1. Ba2RhNi (space group R3m), (11-20) surface, 4.2 Å film: r2SCAN+rVV10 workfunction 2.4 eV
2. Mg3Y3Pt2Al (space group P-62m), (10-10) surface, 19.3 Å film: r2SCAN+SOC workfunction 3.2 eV
3. Bi2S2Se, As substituting for Se in a sheet, 1 in 7: r2SCAN workfunction 6.4 eV
4. Ti5WZn2 (space group I4/mmm), (100) surface, 9.0 Å film: HISS workfunction 4.4 eV
5. AsSnTe3, As-site Pb (Pb_As) in a sheet, 1 in 7: r2SCAN (remark: doubtful: the cells may differ in a second way, such as a distortion that only some of them made, so their differences needn't come from the stated change) workfunction 5.0 eV
6. Al2NiTa, (110) film, about 8 Å thick (on the ordered crystal's own axes): optB88-vdW workfunction 4.6 eV
7. InZnZr2, (100) film, about 11 Å thick ({110} on the underlying tetragonal axes): HSE03 workfunction 3.9 eV
8. AgInBi (space group Immm), (001) surface, 17.6 Å film: HISS workfunction 4.4 eV
9. hexagonal Mn5Rh(10-10) (space group #189), 15.1 Å film: WC workfunction 4.4 eV
10. monoclinic Mn3NaO6(010) (space group #12), 16.9 Å film: SOGGA workfunction 4.3 eV
11. cubic MnNi2Zn(110) (space group #225), 8.0 Å film: LDA workfunction 5.0 eV
12. Y2PtSi (space group Amm2), (010) surface, 9.9 Å film: rev-vdW-DF2 workfunction 3.8 eV
13. rhombohedral Mo3Sb2V3(10-10) (space group #155), 10.1 Å film: HSE06 workfunction 4.1 eV
14. monoclinic InZr2(001) (space group #12), 6.9 Å film: SOGGA workfunction 3.6 eV
15. tetragonal Au5InY4(110) (space group #123), 5.0 Å film: r2SCAN workfunction 3.4 eV
16. trigonal As2C2HfTa3(11-20) (space group #156), 5.0 Å film: r2SCAN workfunction 4.2 eV
17. orthorhombic Ca3H2Pb(110) (space group #63), 13.9 Å film: LDA workfunction 3.1 eV
18. monoclinic B2MoNi(010) (space group #11), 6.0 Å film: PBEsol workfunction 5.1 eV
19. hexagonal BaIr(11-20) (space group #194), 10.5 Å film: BEEF-vdW workfunction 2.7 eV
20. tetragonal Al2Ni2Y(100) (space group #139), 3.9 Å film: r2SCAN workfunction 4.1 eV
21. Rh2Ta, (001) film, about 12 Å thick, with Ir for the outermost Rh: HSE06 workfunction 4.1 eV
22. tetragonal MoPt4Rh4(100) (space group #139), 8.2 Å film: PBEsol workfunction 5.3 eV
23. tetragonal Fe3LaTa2(110) (space group #123), 6.4 Å film: HISS workfunction 3.6 eV
24. monoclinic NbTa10(001) (space group #12), 14.2 Å film: PBEsol workfunction 3.8 eV
25. tetragonal Au2Sn(110) (space group #139), 13.1 Å film: PBEsol workfunction 4.6 eV
26. tetragonal Ru2TaTi3(110) (space group #123), 8.6 Å film: SOGGA workfunction 4.4 eV
27. Au3GaInSb, (100) film, about 8 Å thick (on the ordered crystal's own axes), with Cd for the outermost In: SG4 workfunction 4.1 eV
28. Sc4SiSe3 (space group I4/mmm), (100) surface, 13.5 Å film: PBEsol workfunction 3.4 eV
29. tetragonal AgAs2Ce(100) (space group #129), 4.0 Å film: PBEsol+SOC workfunction 4.1 eV
30. WRu2Si (space group P4/mmm), (110) surface, 4.0 Å film: HSE06 workfunction 4.8 eV
31. monoclinic Al3CuY2(010) (space group #8), 11.1 Å film: vdW-DF3-opt1 workfunction 4.0 eV
32. Ni6Zn2N (space group Fm-3m), (111) surface, 8.3 Å film: HSE06 workfunction 5.4 eV